Formula & Symmetry & Method & ρ [g/cm³] & Energy above the convex hull of competing phases [meV/atom] & Cohesion energy [eV atom⁻¹] & observed \\
\hline
Al2O5Si & Cc & r²SCAN & 3.98 & 89 & 6.38 & Al2O5Si (β): density = 3.25 g/cm³ \\